DFT results

Compound  Symmetry  Case  Theory  Remark  Result  experiment
ZnCuSnSiAs4  I-4  -  LDA  -  density of states within about 0.4 eV of the Fermi level 0.333 states/eV per atom; energy of mixing from Zn2SnSiAs4 and Cu2SnSiAs4 in the I-42m structure 12.10 meV/atom; shear modulus (Hill average) 26.85 GPa; Young's modulus (Hill average) 71.94 GPa; highest zone-centre vibration of the computed cell 404.6 cm⁻¹; Poisson's ratio (Hill average) 0.340  -
Zr4C2SbTe  P-6m2  -  r2SCAN  -  density 7.298 g/cm³; mean distance to the nearest neighbour 2.515 Å; lattice constant a 3.515 Å; lattice constant c 13.57 Å; mean distance from the Zr site to its 3 nearest neighbours 2.357 Å  -
orthorhombic Nb$_{2}$WSi$_{6}$ (niobium tungsten silicide)  #21  -  PET-MAD-S 1.6 (machine-learned potential)  -  formation energy -0.43 eV/atom  -
trigonal ordered GaP$_{0.75}$As$_{0.25}$  #156  -  PET-OMAD-S (machine-learned potential)  -  mean lattice thermal conductivity at 300 K 36.68 W/(m K); lattice thermal conductivity across the c axis at 300 K 40.51 W/(m K); lattice thermal conductivity along the c axis at 300 K 29.03 W/(m K); mean lattice thermal conductivity at 300 K with a single isotope of each element 37.95 W/(m K)  -
monoclinic SnPbGe$_{7}$Si  #8  -  HSE06  -  calculated band gap 0.00 eV  -
HfTiMnCo  P4mm  -  PBEsol  -  formation energy -0.35 eV/atom  -
tetragonal intermetallic SrMoIr  #129  -  HSE06  -  formation energy -0.03 eV/atom  -
tetragonal LiGaS$_{2}$ (lithium gallium sulfide)  #122  -  r2SCAN  -  hole mass (harmonic mean over directions) 0.624 m_e  -
monoclinic ordered Mg$_{0.5}$Zn$_{0.5}$O  #15  -  r2SCAN  -  volume 10.5 Å³/atom  -
rhombohedral KClF$_{2}$  #166  -  HSE06+BSE  -  binding energy of the lowest direct exciton 4.586 eV  -
tetragonal MgTl$_{2}$SiSe$_{4}$  #121  -  DD-RSH-CAM+SOC  -  calculated smallest direct gap 1.242 eV  -
BeTe  F-43m  +6.75% shear strain between [110] and [001]  r2SCAN  -  static dielectric constant 8.3  -
hexagonal RbZnP (rubidium zinc phosphide)  #187  with the lattice vectors of KZnP  r2SCAN  -  mean distance to the nearest neighbour 2.714 Å; mean distance from the Rb site to its 12 nearest neighbours 3.467 Å  -
CaCN2  R-3m  -  HSE06+BSE  -  binding energy of the lowest direct exciton 1.335 eV; refractive index at 589 nm with excitons 1.901  -
Ba2Ga4SeS3Te4  Pm  -  PET-MAD-S 1.6 (machine-learned potential)  -  volume 31.7 Å³/atom  -
L12 Ni3Fe  Pm-3m  -  LDA  -  magnetic moment 1.21 μB/atom  saturation moment per atom = 1.2 μB (Cu3Au type, 0 K, ordered state)
GaAlO3  Cm  -  r2SCAN  -  formation energy -2.63 eV/atom  -
hexagonal ordered In$_{0.875}$Al$_{0.125}$  #187  -  r2SCAN  -  volume 25.3 Å³/atom  -
monoclinic GeIBr$_{2}$  #12  -  r2SCAN+rVV10  -  volume 37.4 Å³/atom  -
VRhZn  P4/nmm  -3% biaxial strain in the (001) plane, other dimensions held  r2SCAN  -  energy relative to the unstrained cell 36.81 meV/atom; mean in-plane stress, positive in tension -15.77 GPa  -
hexagonal BaZrAs$_{2}$ (barium zirconium arsenide)  #194  -  PET-OMat-S (machine-learned potential)  without LO-TO splitting  highest zone-center phonon 204 cm-1  -
tetragonal intermetallic Sc$_{6}$CoRu$_{3}$Ni$_{2}$  #107  -  PBEsol  -  longitudinal speed of sound in a polycrystal 5.783 km/s; transverse speed of sound in a polycrystal 3.106 km/s; elastic Debye temperature 414.4 K  -
rhombohedral KYS$_{2}$ (potassium yttrium sulfide)  #166  +1% equibiaxial strain in (11$\bar{2}$0)  GAM  -  mean electronic relative permittivity 4.462; long-wavelength refractive index (mean over directions) 2.112  -
monoclinic Mg$_{2}$Cd$_{2}$Te$_{3}$S  #8  -  r2SCAN+D3(BJ)  doubtful: it includes the strain energy of another functional's geometry  formation energy -0.89 eV/atom  -